First-principles data

Compound, System, Functional, Remark, BDE at 0 K [eV]
reaction ZrCl2Br(g) → ZrClBr(g) + Cl(g), -, CCSD(T)//ωB97X-D3(BJ), not checked against measurements, 5.26
SnCl3 + NH2 dissociation channel of the isolated SnCl3(NH2) molecule, -, ωB97M-V//ωB97X-D3(BJ), not checked against measurements, 3.03
reaction TiOI2(g) → TiOI(g) + I(g), -, r2SCAN-D4//ωB97X-D3(BJ), not checked against measurements, 3.24
gas-phase dissociation GeCp(OH) → GeCp + OH, -, B2GP-PLYP-D3(BJ)//ωB97X-D3(BJ), not checked against measurements, 4.33
reaction BOBr(g) → BO(g) + Br(g), -, B2GP-PLYP-D3(BJ)//ωB97X-D3(BJ), not checked against measurements, 4.34
the gas-phase dissociation SiH2=NH → SiH2N + H, parent molecule: silanimine, B2GP-PLYP-D3(BJ)//ωB97X-D3(BJ), not checked against measurements, 4.65
gas-phase dissociation Hf(OEt) → Hf + OEt, -, PBE0-D3(BJ)//ωB97X-D3(BJ), not checked against measurements; an atom's spin-orbit lowering may be too small; a structure keeps a stray imaginary mode, 5.06
the gas-phase dissociation HfCpBr3 → HfCpBr2 + Br, -, ωB97M-V//ωB97X-D3(BJ), not checked against measurements, 4.27
the gas-phase dissociation AlH2(OH2) → AlH(OH2) + H, -, PBE0-D3(BJ)//ωB97X-D3(BJ), not checked against measurements; a structure keeps a stray imaginary mode, 2.33
the gas-phase dissociation ZnMe2(NMe3) → ZnMe(NMe3) + CH3, -, B2GP-PLYP-D3(BJ)//ωB97X-D3(BJ), not checked against measurements, 3.10
Sn(NCO)3 + NCO dissociation channel of the isolated Sn(NCO)4 molecule, -, ωB97M-V//ωB97X-D3(BJ), not checked against measurements, 3.57
gas-phase reaction Ag(allyl) → Ag + allyl, -, PBE0-D3(BJ)//ωB97X-D3(BJ), not checked against measurements, 1.14
gas-phase dissociation SiMe(SiH3) → SiMe + SiH3, -, PBE0-D3(BJ)//ωB97X-D3(BJ), not checked against measurements, 2.52
reaction HfCl2Br(g) → HfClBr(g) + Cl(g), -, ωB97M-V//ωB97X-D3(BJ), not checked against measurements; spin-contaminated, 5.04
the gas-phase dissociation [NbF5]2 → NbF5 + NbF5, -, B2GP-PLYP-D3(BJ)//ωB97X-D3(BJ), not checked against measurements, 1.08
gas-phase dissociation SiH2(NHMe2) → SiH2 + HNMe2, -, r2SCAN-D4//ωB97X-D3(BJ), not checked against measurements, 1.53
gas-phase dissociation GeH2(iBu) → GeH2 + iBu, -, r2SCAN-D4//ωB97X-D3(BJ), not checked against measurements, 2.08
gas-phase dissociation SnMe3Et → SnMe2Et + CH3, -, r2SCAN-D4//ωB97X-D3(BJ), not checked against measurements, 2.68
gas-phase dissociation ZnMe(GeH3) → ZnMe + GeH3, -, ωB97M-V//ωB97X-D3(BJ), not checked against measurements, 2.90
TiF3 + OH dissociation channel of the isolated TiF3(OH) molecule, -, ωB97M-V//ωB97X-D3(BJ), not checked against measurements, 4.43
gas-phase dissociation PEt → P + C2H5, -, ωB97M-V//ωB97X-D3(BJ), not checked against measurements, 2.64
reaction MoO2Br(g) → MoOBr(g) + O(g), -, CCSD(T)//ωB97X-D3(BJ), not checked against measurements; some of this molecule's thresholds have a large triples correction, 6.33
reaction MoO2H2(g) → Mo(O)H2(g) + O(g), -, CCSD(T)//ωB97X-D3(BJ), not checked against measurements; some of this molecule's thresholds have a large triples correction, 6.64
the gas-phase dissociation BMe → B + CH3, -, PBE0-D3(BJ)//ωB97X-D3(BJ), not checked against measurements, 3.92
gas-phase dissociation ReO2(NMe2) → ReO2 + NMe2, -, CCSD(T)//ωB97X-D3(BJ), not checked against measurements; some of this molecule's thresholds have a large triples correction, 4.54
gas-phase dissociation RuCp(CO) → Ru(CO) + Cp, -, CCSD(T)//ωB97X-D3(BJ), not checked against measurements; some of this molecule's thresholds have a large triples correction, 3.83
the gas-phase dissociation AlMe(NEt2) → Al(NEt2) + CH3, -, CCSD(T)//ωB97X-D3(BJ), not checked against measurements, 1.66
the gas-phase dissociation PdO(OH) → PdO + OH, -, CCSD(T)//ωB97X-D3(BJ), not checked against measurements, 2.86
Zn(SH) + SH dissociation channel of the isolated Zn(SH)2 molecule, -, PBE0-D3(BJ)//ωB97X-D3(BJ), not checked against measurements, 3.52
reaction NbOCl(g) → NbO(g) + Cl(g), -, CCSD(T)//ωB97X-D3(BJ), not checked against measurements; some of this molecule's thresholds have a large triples correction, 4.44
gas-phase dissociation SnMe2Et → SnMe2 + C2H5, -, B2GP-PLYP-D3(BJ)//ωB97X-D3(BJ), not checked against measurements, 1.42
gas-phase dissociation ZrF(NMe2) → ZrF + NMe2, -, r2SCAN-D4//ωB97X-D3(BJ), not checked against measurements; a ground state's spin is unsure, 3.85